Computed values

Crystal; Symmetry; System; Method; Result
triclinic CaMg15Ge16AsN31; P1, #1; -; hybrid DFT (HSE06); calculated band gap with spin-orbit coupling 3.38 eV
triclinic Na2Co5O10; P-1, #2; (0 1 -1) surface; r2SCAN+U+rVV10; surface energy 0.6 J/m²